First-principles data

the [Mn(C$_{6}$H$_{4}$O$_{2}$)$_{2}$(H$_{2}$O)]²⁻ dianion in the aqueous phase (trigonal bipyramidal, sextet, ligand bound by 4 phenolic O; ligand, in any protonation state: catecholate) was studied in ωB97M-V/SMD//B3LYP-D4 with 12 explicit outer waters, where its net IAO charge on the outer-sphere waters equals -0.66 e.
Within PBEsol on HSE06 geometries, a fluorine–cadmium defect pair (FN–CdGa) in α-gallium nitride (charge 0, spin 1/2, about C1 symmetry, nucleus: Ga with 3 N at 1.94 to 1.96 Å, with the most spin) (remark: this charge is never the stable one) is found to have a ⁶⁹Ga quadrupole coupling constant of 41.0 MHz and a net spin within the atom's Voronoi cell of 0.256 electrons.
a single rhenium adatom on the clean (100) surface of silicon with a p(2×2) buckled-dimer reconstruction (with any surface reaction taken into account) was studied in rev-vdW-DF2 (remark: the same calculation in r2SCAN+rVV10 missed its lab check; an atom lies within the surface; another search's cluster is lower in this method; it reacts with the surface, and a lower structure may well be missing), where its −E$_{ads}$, relative to the free atom (positive for stable adsorption) equals 7.71 eV.
Within r2SCAN, beryllium diffusing interstitially in hexagonal HfB$_{2}$ (hafnium diboride) (P6/mmm) is found to have a m_Be, lowest-energy state of 0 μB, a defect-induced volume change upon relaxation, lowest-energy state of 16.3 Å3 and a nearest beryllium-boron separation in the lowest-energy state of 1.92 Å.
Within r2SCAN, an In atom (with a share of the trapped electrons; neighbours O at 2.16, 2.20, 2.29, 2.40 and 2.55 Å; nearest metal Zn at 2.65 Å; 5.23 Å from the defect) at interstitial H (charge -1; as a hydroxyl; nearest metals Ga at 2.4 Å, Ga at 2.6 Å, Ga at 2.6 Å, Zn at 2.7 Å and Zn at 2.8 Å) in amorphous oxide with a metal composition of In:Ga:Zn = 1:1:4 (remark: a learned potential made the glass; it may ionize in a larger cell; metals trap two of the electrons, and in HSE06 such forms are almost never as stable as charge +1; includes a lasting rearrangement of the glass) is found to have a defect-induced increase in the s-electron population of the atom's sphere of 0.13.
Within r2SCAN, selenium replacing oxygen (SeO) in bixbyite indium oxide (Ia$\bar{3}$) (total magnetic moment 1 μB for q = +3 and 0 μB for q = +2, metastable configuration at q = +3) (remark: it has rearranged away from the named sites; one charge is never the lowest (negative U); one charge would lose its carrier to a band; from an extrapolated curve; such values missed their lab check) is found to have a Franck–Condon energy E$_{FC}$ in final charge state +3, from the ground-state geometry of initial charge state +2 of 0.49 eV and a Huang–Rhys factor for lattice relaxation after the charge-state change +2 → +3, evaluated in charge state +3 of 18.
Within PBEsol on r2SCAN+rVV10 geometries, an MFM capacitor at V = 0 (film: Pca21 Hf$_{0.5}$Zr$_{0.5}$O$_{2}$ (111), both electrodes: Ru (0001)) (6 cation planes thick, ordered alloy, hcp Ru strained to fit the film, abrupt single-domain model, polarization counted from cubic fluorite, with Zn in place of all the outermost cations and 1 O removed for each outermost cation at its top interface) (remark: not checked against measurements; such voltages were far off in lab checks, mostly with the wrong sign) is found to have a (φ$_{n}$^top − φ$_{n}$^bottom)/e at zero displacement field of 0.85 V.
Within DD-RSH-CAM, interstitial C in 3R-MoS2 (R3m) (remark: a lower state may be missing; this method missed its lab check) is found to have a highest thermodynamically stable charge state of 0.00 e and a lowest thermodynamically stable charge state of -2 e.
Interstitial chlorine (Cl$_\text{i}$) in orthorhombic ZrSi$_{2}$ (zirconium disilicide) (Cmcm) (minimum-energy configuration, Cl_Si plus kicked-out Si, Cl coordination 2 Zr + 7 Si, off-lattice host Si, μ_Cl from HCl (reactant) and H$_{2}$ (product)) was studied in r2SCAN (remark: not checked against measurements), where its dissolution energy neglecting zero-point vibrations equals 4.79 eV and its dissolution energy including zero-point vibrational energy equals 4.78 eV.
Within PBEsol on r2SCAN+rVV10 geometries, a free-standing (101) film of 6 cation layers cut from tetragonal (P42/nmc) ZrO2 (indexed on a 3.6 × 3.6 × 5.2 Å cell, with 2 H2O taken up on each face, doped with 1 Sr for Zr and 1 O vacancy per 45 Å² cell, dopants in the middle layers) (remark: not checked against measurements; includes a rearrangement of a face; sensitive to the arrangement of H) is found to have a magnitude of the doping-induced change in the vacuum-level step of 0.16 eV.
An H atom (neighbours Ga at 1.57 Å (which has 3 O), Ga at 1.91 Å (4 O), Zn at 2.24 Å (3 O); nearest O at 2.47 and 2.57 Å; H at 2.18 Å) at an O vacancy holding two H (charge 0; as two H on metals; the missing O was bonded to 2 Ga and 1 Zn; nearest metals Ga at 1.7 Å, Zn at 1.8 Å, Ga at 2.1 Å, Ga at 3.0 Å and Ga at 3.3 Å) in non-crystalline Ga-Zn oxide of metal composition Ga:Zn = 2:1 was studied in HSE06 on r2SCAN geometries (remark: such values missed their lab check, which had only other elements; a learned potential made the glass), where its ²H C_Q equals 0.090 MHz and its quadrupole asymmetry parameter η equals 0.04.
Within r2SCAN+rVV10, an unsupported (110) nanosheet comprising 8 cationic layers of t-HfO$_{2}$ (P42/nmc) (indices in the a, b, c = 3.6, 3.6, 5.2 Å setting, adsorbate-free) (remark: not checked against measurements; it may have no barrier to the lower form; only metastable) is found to have an interlayer spacing between cation layers 7 and 8 (numbered from the surface with the higher vacuum level) of 2.645 Å.
Within r2SCAN+rVV10//rev-vdW-DF2, EtCpH adsorbed on Ni/Si-terminated NiSi(111) precovered with 1.9 (EtCp) per nm² (1.54 nm² cell, EtCpH: 1-ethylcyclopentadiene) (remark: the same calculation in rev-vdW-DF2 missed its lab check on clean surfaces) is found to have an E$_{ads}$ (negative if bound) of -2.09 eV.
The removal of one surface atom as CoI3(g) on clean CoSi$_{2}$(111) (Si-Co-Si trilayer at the surface) after uptake of 8.2 I/nm² (periodic surface cell, 1.10 nm² in area) was studied in rev-vdW-DF2//r2SCAN+rVV10 (remark: not checked against measurements; an upper bound), where its E$_{rem}$, lowest value among the sites found, any ligands sourced from the surface equals 4.64 eV.
Within PBEsol on r2SCAN geometries, a substitutional yttrium dopant (YRe) in hexagonal Re (rhenium) (P6$_{3}$/mmc) (remark: not checked against measurements; may not be converged with the cell's size) is found to have a dissolution energy of Y, referenced to bulk Y of 2.83 eV.
An In atom (neighbours O at 2.07, 2.12, 2.23, 2.39 and 2.39 Å; H at 1.77 Å; nearest metal In at 3.12 Å; 1.77 Å from the defect) at an O vacancy holding two H (charge 0; as two H on metals; the missing O was bonded to 3 In and 1 Ga; nearest metals In at 2.1 Å, Ga at 2.2 Å, In at 2.4 Å, In at 2.4 Å and Ga at 3.7 Å) in amorphous oxide with a metal composition of In:Ga:Zn = 3:2:1 was studied in r2SCAN (remark: such values missed their lab check, which had only other elements; a learned potential made the glass), where its ¹¹⁵In quadrupolar coupling constant C_Q equals 405 MHz and its quadrupole asymmetry parameter η equals 0.81.
Within r2SCAN-D4/SMD//B3LYP-D4, aqueous Ge–H oxidation of germanium, modeled as a Ge(GeH$_{3}$)$_{2}$F-H cluster, with H$_{2}$O$_{2}$ as the oxidant (extra explicit H2O: 3, etchant: 1 M, path: alternative to the lowest found, mechanism: one-step oxidation) (remark: this method missed its lab check; ωB97M-V's barriers for Ge and SiGe are far above those from measured etch rates) is found to have a Gibbs free energy of activation ΔG‡ at 25 °C for the greatest climb from the reactants or any previously reached minimum of 111.4 kJ/mol.
A neutral Si atom on Al's site in AlAs(110) clean surface (slab model with a 1.36 nm² lateral cell) was studied in RPBE//r2SCAN+rVV10 (remark: r2SCAN+rVV10 missed its lab check), where its total-energy difference E$_{surface}$ layer − E$_{6th}$ layer equals -0.64 eV, its 6th-to-2nd-layer segregation energy, negative when segregation is favoured equals -0.42 eV, its ΔE$_{seg}$ from layer 6 to layer 3, negative when the atom prefers layer 3 equals -0.38 eV and its segregation energy from layer 6 to layer 4, negative if favorable equals -0.24 eV.
the reaction RhF6(g) + 2 Al(CH3)2Cl(g) + 3 H2(g) → RhAl(s) + Al(CH3)Cl2(g) + 3 CH3(g) + 6 HF(g) was studied in optB88-vdW//rev-vdW-DF2 (remark: this method missed its lab check, putting depositions too far uphill), where its reaction energy (electronic) equals -3.49 eV, its reaction free energy at 200 °C with each gas at 1 bar equals -6.11 eV, its reaction free energy at 300 °C with each gas at 1 bar equals -6.68 eV and its reaction free energy at 400 °C with each gas at 1 bar equals -7.24 eV.
An O atom (bonded to 2 In and 1 Zn at 1.96 to 2.09 Å) in amorphous oxide with a metal composition of In:Ga:Zn = 5:1:3 (quenched sample no. 6, free of defects) was studied in r2SCAN (remark: such values missed their lab check; a learned potential made the glass), where its nuclear quadrupole coupling constant C_Q of ¹⁷O equals 4.17 MHz and its quadrupole asymmetry parameter η equals 0.23.
the CHC(O)CO adsorbate on Ir(100) was studied in rev-vdW-DF2 (remark: this method missed its lab check), where its formation energy relative to CH$_{4}$(g), H$_{2}$O(g) and H$_{2}$(g) equals 3.88 eV.
Within r2SCAN, an O atom (of a hydroxyl; neighbours Ga at 1.92 Å (which has 5 O), Zn at 2.17 Å (5 O), Zn at 2.31 Å (5 O); H at 0.984 Å; 0.98 Å from the defect) at interstitial H (charge -1; as a hydroxyl; nearest metals Ga at 2.5 Å, Zn at 2.5 Å, Ga at 2.5 Å, Ga at 2.5 Å and Ga at 2.7 Å) in amorphous oxide with a metal composition of In:Ga:Zn = 1:4:1 (remark: not checked against measurements; a learned potential made the glass; metals trap two of the electrons, and in HSE06 such forms are almost never as stable as charge +1; includes a lasting rearrangement of the glass; without the cell's charged background, about 0.2 eV higher per unit of positive charge; with the core hole its sign may differ) is found to have an O 1s XPS binding energy shift (initial-state approximation) referenced to the mean of all O sites in the defect-free film of -0.09 eV and an O 1s binding energy shift without final-state effects, relative to the same atom in the absence of the defect of 0.56 eV.
An O atom (bonded to 2 Ga and 1 Zn; 2.87 Å from the defect) at an O vacancy holding one H (charge -1; as H on metal; the missing O was bonded to 3 Ga; nearest metals Ga at 1.8 Å, Ga at 1.8 Å, Ga at 1.9 Å, Zn at 3.6 Å and Ga at 3.6 Å) in non-crystalline Ga-Zn oxide of metal composition Ga:Zn = 5:1 was studied in r2SCAN (remark: not checked against measurements; a learned potential made the glass; metals trap two of the electrons; without the cell's charged background, about 0.2 eV higher per unit of positive charge; with the core hole its sign may differ), where its O 1s XPS binding energy shift (initial-state approximation) referenced to the mean of all O sites in the defect-free film equals -0.38 eV and its O 1s binding energy shift without final-state effects, relative to the same atom in the absence of the defect equals -0.18 eV.
Within HSE06, cobalt replacing aluminum (CoAl) in cubic ordered In$_{0.25}$Al$_{0.75}$As (P$\bar{4}$3m) (ordered phase of the alloy) (remark: this method missed its lab check) is found to have a lowest thermodynamically stable charge state of -1 e.